Calculated properties

crystal & space group & theory & energy of formation [eV/atom] \\
\hline
SrRh₆SiAs₃ & P6̄m2 & r2SCAN meta-GGA & -0.8 \\
Tl₂PbCeI₈ & P2/m & r²SCAN+rVV10 & -0.9 \\
Ho₂Si₂O₇ & Pnma & r2SCAN meta-GGA & -3.5 \\
Fe₃RuRh₁₂ & P4/mmm & r2SCAN meta-GGA & -0.1 \\
Li₅FeF₈ & Cmmm & r²SCAN+U & -3.0 \\
Sr₂NiRhCu₆ & R3̄ & r2SCAN meta-GGA & 0.0 \\
CaRhGa & Pnma & r2SCAN meta-GGA & -0.7 \\
TlSbSeS & P1̄ & r²SCAN+rVV10 & -0.4 \\
Sr₃Au₄Ga₂ & C2/m & r2SCAN meta-GGA & -0.7 \\
Sc4FeRh5 & P4/mmm & r2SCAN meta-GGA & -0.9 \\
Nb₂RuB₂ & Immm & r2SCAN meta-GGA & -0.6 \\
LiCuRhF₆ & C2/c & r2SCAN meta-GGA & -2.1 \\